Computed values

* LaFeSi2 in R-3m: DFT (r2SCAN) volume 18.6 Å³/atom
* Mg2ZnAl2 in P4/mbm: DFT (r2SCAN) interband ε2 (0.5 eV) 31, interband ε2 (0.75 eV) 28, interband ε2 (1 eV) 45, interband ε2 (1.25 eV) 71, interband ε2 (1.5 eV) 58, interband ε2 (2 eV) 34
* C6H6Cl2CuN4 in P21: hybrid DFT (HSE06) theoretical band gap 2.87 eV
* La2MnNi4Ge3 in P-4m2: DFT (r2SCAN) plasma frequency 2.70 eV, rms Fermi velocity 3.08 ×10⁵ m/s, resistivity times mean free path 22.1 ×10⁻¹⁶ Ω m², lowest plasma frequency 1.73 eV, highest plasma frequency 3.08 eV, resistivity times mean free path along best axis 16.8 ×10⁻¹⁶ Ω m²
* GdNi2Sn2 in P4/nmm: DFT (r2SCAN) plasma frequency 3.82 eV, rms Fermi velocity 4.60 ×10⁵ m/s, resistivity times mean free path 16.6 ×10⁻¹⁶ Ω m², lowest plasma frequency 3.82 eV, highest plasma frequency 3.83 eV, resistivity times mean free path along best axis 16.1 ×10⁻¹⁶ Ω m²
* Sc4As2TeSe in P2/m: DFT (r2SCAN) electrons per atom (filled shells, Te 5s) 1.7, band centre from the Fermi level (filled shells, Te 5s) -12.66 eV, electrons per atom (filled shells, Te 5p) 4.7, band centre from the Fermi level (filled shells, Te 5p) -4.23 eV, electrons per atom (filled shells, Se 4p) 4.8, band centre from the Fermi level (filled shells, Se 4p) -4.54 eV
* Pr8B7Cl7 in P-1: DFT (r2SCAN) formation energy -1.44 eV/atom
* FeRu5Ga4 in P4/mmm: DFT (r2SCAN) mean Bader basin volume (Fe) 10.0 Å³, mean Bader basin volume (Ru) 16.1 Å³, mean Bader basin volume (Ga) 10.8 Å³
* C16H15FN2Pd in C2/c: r2SCAN+rVV10 nearest neighbours (H–C) 1.08 Å, nearest neighbours (N–C) 1.34 Å, nearest neighbours (C–C) 1.38 Å, nearest neighbours (Pd–C) 1.96 Å, nearest neighbours (H–F) 1.99 Å
* Hf3GaC in Cmcm: DFT (r2SCAN) interband ε2 (3 eV) 11, interband ε2 (5 eV) 8.8
* RbK3Np2Te6 in C2/m: r2SCAN+rVV10 shifted to the HSE06 gap refractive index at long wavelengths 2.56, electronic permittivity 6.56, refractive index at 589 nm 2.74, birefringence at long wavelengths 0.354, birefringence at 589 nm 0.513, onset of direct absorption at 1 per μm 1.17 eV
* SrMg5Sn3 in Cmcm: DFT (r2SCAN) permittivity at 633 nm (ε1) 24, permittivity at 633 nm (ε2) 31